| Crystal | Symmetry | Case | Method | Result | lab value |
|---|---|---|---|---|---|
| ordered Ge0.8Sn0.2 | C2/m, No. 12 | - | DFT (PBEsol) | ρ 5.413 g/cm3; mean distance to the closest neighbouring atom 2.494 angstrom; unit-cell parameter a 13.73 angstrom; b lattice parameter 4.139 angstrom; c-axis lattice parameter 10.13 angstrom; β (conventional cell) 119.3 deg | - |
| ScGaAl6N8 | C2/m | +1.5% biaxial strain in the (100) plane | PET-OMat-S (machine-learned potential) | atomic volume 9.2 Å³ per atom | - |
| CuO | - | sheet | revPBE | computed band gap Eg 0.00 eV | - |
| In7N2P3As2 | Imm2, No. 44 | - | DFT (PBEsol) | ρ 5.576 g/cm3; mean distance to the closest neighbouring atom 2.420 angstrom; unit-cell parameter a 4.029 angstrom; b lattice parameter 4.032 angstrom; c-axis lattice parameter 39.40 angstrom; mean first-shell distance ⟨R⟩ for the In site 2.434 angstrom | - |
| Heusler FeCo2Ge | - | - | DFT (PBE) | atomic volume 11.8 Å³ per atom | - |
| ordered Sc0.25Ga0.25Al0.5N | Pm, No. 6 | +1.5% biaxial strain in the (010) plane | PET-MAD-S 1.6 (machine-learned potential) | atomic volume 11.8 Å³ per atom | - |
| FePt2Ni | P4/mmm, No. 123 | - | r2SCAN meta-GGA | D(E) averaged from about 0.2 eV below to about 0.2 eV above EF 0.555 states/eV per atom; spin polarization ratio near the Fermi energy -50.88 %; maximum local spin moment 3.449 Bohr magnetons | - |
| WRu3O8 | Pmmm, No. 47 | - | r2SCAN meta-GGA | longest Ru bond length in the first coordination shell 2.020 angstrom | - |
| monoclinic InSe | C2/m | - | r2SCAN meta-GGA | computed band gap Eg 0.88 eV | InSe (phase not stated): band gap 1.2 eV |
| Li2Mn3GaO8 | R-3m | - | DFT (PBEsol) | magnetic moment 0.57 μ_B/atom | - |
| MgSn2O3 | - | 2D sheet, +1% uniaxial strain along a shortest lattice vector | r2SCAN meta-GGA | electron effective mass m* 0.83 m_0 | - |
| ordered Hf0.25Zr0.75O2 | P-4m2, No. 115 | +1.6% uniaxial strain along [110] | GLLB-SC | electron effective mass m* 1.07 m_0 | - |